Computed values

Crystal; System; Functional; Remark; Result
the aqueous equilibrium [Ge(C2H3O2)(OH)4]⁻ + C2H4O2 ⇌ [Ge(C2H3O2)2(OH)3]⁻ + H2O; ligand, in any protonation state: acetate; PBE0-D3(BJ)/SMD//B3LYP-D4 with no outer waters; not checked against measurements, and ωB97M-V/SMD's mean absolute error on binding constants is 9.3 log units; log_10 K (25 °C) -0.6
displacement of 2 H2O from [TiO(H2O)5]²⁺(aq) by C2H5NO2(aq) to form [Ti(C2H4NO2)(OH)(H2O)3]²⁺(aq); ligand, in any protonation state: acetohydroxamate; ωB97M-V/SMD//B3LYP-D4 with no outer waters; not checked against measurements, and ωB97M-V/SMD's mean absolute error on binding constants is 9.3 log units; "log_10 K (25 °C) 3.7; Δ_rG° at 25 °C -20.9 kJ/mol"
reaction of aqueous MoO(OH)3(H2O) with H4SiO4 to form MoO(H3SiO4)(OH)2(H2O)2; ligand, in any protonation state: silicate; r²SCAN-D4/SMD//B3LYP-D4 with 12 explicit outer waters; not checked against measurements, and ωB97M-V/SMD's mean absolute error on binding constants is 2.5 log units; log_10 K (25 °C) -1.9
the aqueous equilibrium [As(H2PO4)(OH)2] + H3PO4 ⇌ [As(H2PO4)2(OH)] + H2O; ligand, in any protonation state: phosphate; PBE0-D3(BJ)/SMD//B3LYP-D4 with no outer waters; not checked against measurements, and ωB97M-V/SMD's mean absolute error on binding constants is 9.3 log units; log_10 K (25 °C) 0.9